First-principles data

With DFT-HSE06, we obtain for a (11-20)-oriented TaSnSe2 surface (P63/mmc, #194) (5.1 Å thick film) a calculated energy gap of 0.00 eV.
With optPBE-vdW, we obtain for a (010)-oriented slab of Ge3O4 (thickness ~12 Å, Se replacing the outermost O atoms) a calculated energy gap of 0.00 eV.